r²SCAN gives interstitial K in amorphous Al2O3 (mean over sites) (remark: the same calculation in HSE06 failed its lab check; a learned potential made the glass) a charge-state transition level (0/1+) referenced to the VBM of 4.36 eV.
r²SCAN gives Eu on Si's site in amorphous Si3N4 (mean over sites) (remark: the same calculation in HSE06 failed its lab check in oxides; a learned potential made the glass) a charge-state transition level (1−/0) referenced to the VBM of 0.26 eV and a charge-state transition level (2−/1−) referenced to the VBM of 2.17 eV.
HSE06 predicts that Al$_{\mathrm{Zr}}$ in ZrO glass (atomic ratio Zr:O = 33.3:66.7) (arithmetic mean over sites) (remark: this method failed its lab check; a learned potential made the glass) has a charge-state transition level (1−/0) referenced to the VBM of 1.09 eV and a charge-state transition level (1−/0) under the CBM of 4.12 eV.
HSE06 predicts that Tl$_{\mathrm{La}}$ in LaO glass (atomic ratio La:O = 40:60) (arithmetic mean over sites) (remark: this method failed its lab check; a learned potential made the glass) has a charge-state transition level (0/1+) referenced to the VBM of 0.55 eV, a charge-state transition level (0/1+) under the CBM of 4.20 eV, a charge-state transition level (1−/0) referenced to the VBM of 2.59 eV, a charge-state transition level (1−/0) under the CBM of 2.16 eV, a charge-state transition level (2−/1−) referenced to the VBM of 1.63 eV and a charge-state transition level (2−/1−) under the CBM of 3.13 eV.
r²SCAN predicts that Ag$_{\mathrm{i}}$ in SrTiO glass (atomic ratio Sr:Ti:O = 20:20:60) (arithmetic mean over sites) (remark: the same calculation in HSE06 failed its lab check; a learned potential made the glass) has a charge-state transition level (2+/3+) referenced to the VBM of 0.33 eV, a charge-state transition level (1+/2+) referenced to the VBM of 0.37 eV, a charge-state transition level (0/1+) referenced to the VBM of 3.22 eV, a charge-state transition level (1−/0) referenced to the VBM of 3.19 eV, a charge-state transition level (1+/3+) referenced to the VBM of 0.35 eV and a charge-state transition level (1−/1+) referenced to the VBM of 3.20 eV.
HSE06 gives B$_{\mathrm{i}}$ in AlHfO glass (atomic ratio Al:Hf:O = 25:12.5:62.5) (arithmetic mean over sites) (remark: this method failed its lab check; a learned potential made the glass) a charge-state transition level (2+/3+) referenced to the VBM of 4.36 eV, a charge-state transition level (2+/3+) under the CBM of 1.37 eV, a charge-state transition level (1+/2+) referenced to the VBM of 3.37 eV, a charge-state transition level (1+/2+) under the CBM of 2.36 eV, a charge-state transition level (1+/3+) referenced to the VBM of 3.87 eV and a charge-state transition level (1+/3+) under the CBM of 1.87 eV.
HSE06 predicts that Re$_{\mathrm{In}}$ in InGaZnO glass (atomic ratio In:Ga:Zn:O = 14.3:14.3:14.3:57.1) (arithmetic mean over sites) (remark: this method failed its lab check; a learned potential made the glass) has a charge-state transition level (2+/3+) referenced to the VBM of 1.76 eV, a charge-state transition level (2+/3+) under the CBM of 0.93 eV, a charge-state transition level (1+/2+) referenced to the VBM of 2.59 eV and a charge-state transition level (1+/2+) under the CBM of 0.10 eV.
HSE06 gives Hf$_{\mathrm{Y}}$ in YO glass (atomic ratio Y:O = 40:60) (arithmetic mean over sites) (remark: this method failed its lab check; a learned potential made the glass; the carrier often lies away from the defect) a charge-state transition level (0/1+) referenced to the VBM of 4.59 eV, a charge-state transition level (0/1+) under the CBM of 0.61 eV, a charge-state transition level (1−/0) referenced to the VBM of 4.68 eV, a charge-state transition level (1−/0) under the CBM of 0.51 eV, a charge-state transition level (1−/1+) referenced to the VBM of 4.64 eV and a charge-state transition level (1−/1+) under the CBM of 0.56 eV.
r²SCAN gives Re$_{\mathrm{Ti}}$ in TiO glass (atomic ratio Ti:O = 33.3:66.7) (arithmetic mean over sites) (remark: the same calculation in HSE06 failed its lab check; a learned potential made the glass) a charge-state transition level (2+/3+) referenced to the VBM of 1.58 eV, a charge-state transition level (1+/2+) referenced to the VBM of 2.08 eV, a charge-state transition level (0/1+) referenced to the VBM of 2.43 eV and a charge-state transition level (1−/0) referenced to the VBM of 3.06 eV.
r²SCAN gives Ti$_{\mathrm{Si}}$ in HfSiO glass (atomic ratio Hf:Si:O = 16.7:16.7:66.7) (arithmetic mean over sites) (remark: the same calculation in HSE06 failed its lab check; a learned potential made the glass) a charge-state transition level (0/1+) referenced to the VBM of -0.01 eV, a charge-state transition level (1−/0) referenced to the VBM of 4.16 eV, a charge-state transition level (2−/1−) referenced to the VBM of 4.27 eV and a charge-state transition level (2−/0) referenced to the VBM of 4.22 eV.